Computed values

r2SCAN+rVV10 with HSE06 band edges gives the Tl(0001)–CaCO3(10−14) (calcite type) interface an electron injection barrier of 3.14 eV.
r2SCAN+rVV10 gives a Cs2O(0001)/CsCl(110) junction an ideal work of separation (W_sep) of 0.20 J m⁻², a shortest distance across the interface of 3.73 Å and a dipole potential step across the interface of 0.26 eV.